{"formula": "loss of a neutral B atom from gaseous BO⁺ to give O⁺", "xc": "ωB97M-V//ωB97X-D3(BJ)", "remark": "not checked against measurements", "0 K dissociation energy [eV]": 9.08}
{"formula": "loss of O⁻ from RuO₂(OH)₂ on gas-phase electron attachment to leave neutral RuO(OH)₂", "xc": "PBE0-D3(BJ)//ωB97X-D3(BJ)", "remark": "not checked against measurements; a ground state's spin is unsure", "thermodynamic threshold (T = 0 K) [eV]": 2.58}